LDA on r²SCAN+rVV10 geometries predicts that the 4-cation-layer unsupported (112) slab of anatase TiO2 (space group I41/amd) (no adsorbates) (remark: not checked against measurements; these methods wrongly put other TiO2 phases below rutile) has a relative energy with respect to the bulk rutile phase (P42/mnm) of 454.6 meV per cation and an excess energy of the underlying bulk polymorph over bulk rutile (P42/mnm) of -35.8 meV per cation.